First-principles data

crystal, space group, case, method, remark, result
4H-silicon carbide, -, Arᵢ center, DD-RSH-CAM, -, (1+/2+) double donor level above the valence band 1.58 eV; (1+/2+) double donor level below the conduction band 1.78 eV; (0/1+) donor level above the valence band 1.80 eV; (0/1+) donor level below the conduction band 1.56 eV
rhombohedral ZnAlAsSe, "R3m, rhombohedral", C_As center, HSE06 hybrid DFT, -, (1−/0) acceptor level above the valence band 0.08 eV; (1−/0) acceptor level below the conduction band 2.34 eV
hexagonal La2O3, P-3m1, Sr on La's site next to Zr on La's site, HSE06 hybrid DFT, the host may rearrange around Sr_La–Zr_La(+1), (0/1+) donor level above the valence band 0.76 eV; (0/1+) donor level below the conduction band 4.54 eV
alpha-quartz germania, "P3₁21, trigonal", (Hf_Ge–Hᵢ) defect complex, PBE0, the host may rearrange around Hf_Ge–H_i(-1), (1−/1+) transition level above the valence band 5.02 eV
CdAlAsSe, R3m, F on Se's site, HSE06 hybrid DFT, -, (1−/1+) transition level above the valence band 1.37 eV; (1−/1+) transition level below the conduction band 0.64 eV
monoclinic Zn₃SeS₂, "Cc, monoclinic", Sᵢ center, r2SCAN with HSE06 band edges, -, (0/1+) donor level above the valence band 0.64 eV; (0/1+) donor level below the conduction band 2.34 eV; (2−/0) transition level above the valence band 2.90 eV; (2−/0) transition level below the conduction band 0.09 eV
CdZn3Se4, P-4m2, "N on Se's site, site 2g at 0 0.5 0.62", r2SCAN+rVV10 with HSE06 band edges, -, (1−/0) acceptor level above the valence band 0.10 eV; (1−/0) acceptor level below the conduction band 2.01 eV
AgAlO2, P63/mmc, Eu on Ag's site, r2SCAN with HSE06 band edges, further charges may be stable, (1+/2+) double donor level above the valence band 1.20 eV; (1+/2+) double donor level below the conduction band 1.65 eV
m-zirconium dioxide, -, (Nb_Zr–Fᵢ) defect complex, PBE0, Nb_Zr–F_i(+2) can rearrange into a lower defect; Nb_Zr–F_i(+2) is lower with its parts further apart; Nb_Zr–F_i can rearrange into a lower defect; the host may rearrange around Nb_Zr–F_i(+2), (1+/2+) double donor level above the valence band 0.76 eV
tetragonal ordered BeGe₀.₅Si₀.₅P₂, "I4̄, tetragonal", V_Si center, r2SCAN with HSE06 band edges, -, (1+/2+) double donor level above the valence band 0.11 eV; (1+/2+) double donor level below the conduction band 1.46 eV; (0/1+) donor level above the valence band 0.53 eV; (0/1+) donor level below the conduction band 1.05 eV
InGaZnO4, P2/m, "Al on Zn's site next to a vacancy of In, an ordered alloy", HSE06 hybrid DFT, Al_Zn–v_In(+1) can rearrange into a lower defect; the host may rearrange around Al_Zn–v_In(+1); Al_Zn–v_In can rearrange into a lower defect, (1−/1+) transition level above the valence band 1.11 eV; (1−/1+) transition level below the conduction band 1.87 eV
C6H4Ag2N8, Pna21, "Si on N's site, site 4a at 0.15 0.28 0.47", r2SCAN+rVV10 with HSE06 band edges, -, (0/1+) donor level above the valence band 0.94 eV; (0/1+) donor level below the conduction band 1.90 eV; (1−/0) acceptor level above the valence band 2.11 eV; (1−/0) acceptor level below the conduction band 0.73 eV